1. CaPd2As2 in I4/mmm, on the lattice of BaPd2As2: GGA-PBE DOS near EF (about ±0.2 eV) 0.445 states/eV per atom
2. Ni3Pt2Fe5 in P4/mmm, no. 123: r²SCAN DOS near EF (about ±0.2 eV) 0.635 states/eV per atom, spin polarization P close to the Fermi level -54.42 %, maximum local spin moment 3.076 μ_B